DFT results

We ran DD-PBE0 on HSE06 geometries on Be on B's site next to Mg on B's site in BN in F-43m (charge -1, spin 1/2, about Cs symmetry, nucleus: Be with 4 N at 1.64 to 1.67 Å, part of the defect, 1.64 Å from the atom with the most spin) and found that its isotropic part of the beryllium-9 hyperfine coupling tensor is 4.93 MHz, its ⁹Be anisotropic hyperfine parameter b (A∥ = a + 2b) is -0.97 MHz, its C_Q(⁹Be) is 0.62 MHz and its net unpaired spin inside the atomic Voronoi polyhedron is 0.002 electrons.
When the point defect Be_Hf in monoclinic HfO2 (charge -1, spin 1/2, about C1 symmetry, nucleus: Be with 3 O at 1.53 to 1.57 Å and 1 Hf at 2.59 Å, part of the defect, 3.21 Å from the atom with the most spin) is calculated with PBEsol on HSE06 geometries (remark: this charge is never the stable one), the isotropic part of the beryllium-9 hyperfine coupling tensor is 0.07 MHz, the ⁹Be anisotropic hyperfine parameter b (A∥ = a + 2b) is -0.21 MHz, the C_Q(⁹Be) is 1.95 MHz and the net unpaired spin inside the atomic Voronoi polyhedron is 0.000 electrons.
We ran PBEsol on HSE06 geometries on Be on C's site next to S on C's site in C in Fd-3m (charge -1, spin 1/2, about Cs symmetry, nucleus: Be with 3 C at 1.61 Å and 1 S at 1.76 Å, part of the defect, 1.76 Å from the atom with the most spin) and found that its isotropic part of the beryllium-9 hyperfine coupling tensor is 0.76 MHz, its ⁹Be anisotropic hyperfine parameter b (A∥ = a + 2b) is -0.28 MHz, its C_Q(⁹Be) is 1.70 MHz and its net unpaired spin inside the atomic Voronoi polyhedron is 0.006 electrons.
We ran DD-PBE0 on HSE06 geometries on the (Mn_Ga + Be_i) complex in wurtzite GaN in #186 (charge +1, spin 5/2, about Cs symmetry, nucleus: Be with 3 N at 1.66 to 1.72 Å, 4 Ga at 2.27 to 2.61 Å and 1 Mn at 2.28 Å, part of the defect, 2.28 Å from the atom with the most spin) and found that its isotropic part of the beryllium-9 hyperfine coupling tensor is 0.43 MHz, its ⁹Be anisotropic hyperfine parameter b (A∥ = a + 2b) is -0.81 MHz, its C_Q(⁹Be) is 1.80 MHz and its net unpaired spin inside the atomic Voronoi polyhedron is 0.025 electrons.
We ran PBEsol on HSE06 geometries on the (Be_Si + Be_Si) complex in 4H-SiC (4H polytype, charge -1, spin 1/2, on the hexagonal site of Si and the hexagonal site of Si, about C1 symmetry, nucleus: Be with 3 C at 1.80 to 1.81 Å, part of the defect, 3.86 Å from the atom with the most spin) and found that its isotropic part of the beryllium-9 hyperfine coupling tensor is 0.29 MHz, its ⁹Be anisotropic hyperfine parameter b (A∥ = a + 2b) is -0.15 MHz, its C_Q(⁹Be) is 1.96 MHz and its net unpaired spin inside the atomic Voronoi polyhedron is 0.003 electrons.